Q: What does r2SCAN+rVV10 give for the (011) Sr2BeSb2 surface (space group Pmmn, orthorhombic)?
A: The work function is 2.91 eV.

Q: What does DFT (r2SCAN) give for the (001) Ac3SnS2 surface (space group Pmma, orthorhombic)?
A: The work function is 1.80 eV.